Simulation summary

Calculations on Pt2CuAu (#12) with DFT-r2SCAN yield an average Pt Bader charge of -0.18 e, an average Cu Bader charge of 0.43 e and an average Au Bader charge of -0.08 e.

With DFT-r2SCAN, we obtain for Hf2Cu2Al3 (#63) an optical absorption per unit volume of a small spherical particle in water between 400 and 700 nm of 13 μm²/μm³ and an optical absorption per unit volume of a small spherical particle in water between 700 and 1350 nm of 4.6 μm²/μm³.

With DFT-r2SCAN, we obtain for La3AgSiS7 (#173) an average QTAIM atomic volume of Ag of 17.8 Å^3, an average QTAIM atomic volume of La of 20.9 Å^3, an average QTAIM atomic volume of Si of 5.5 Å^3 and an average QTAIM atomic volume of S of 27.4 Å^3.

With DFT-HSE06, we obtain for Na3NiMn3S8 (#166) a theoretical electronic band gap of 0.00 eV.